DFT results

r²SCAN+rVV10 run on C36H30I2P2Pd (P-1) finished: I 5p PDOS per atom integrated over occupied states = 5.4, band center ε_5p − E_VBM of occupied I states = -0.95 eV
r²SCAN+U run on PuAc₆O₁₂ (R3̄, No. 148) finished: Pu 5f PDOS per atom integrated over occupied states = 4.7, band center ε_5f − E_VBM of occupied Pu states = -1.92 eV, O 2p PDOS per atom integrated over occupied states = 4.6, band center ε_2p − E_VBM of occupied O states = -1.74 eV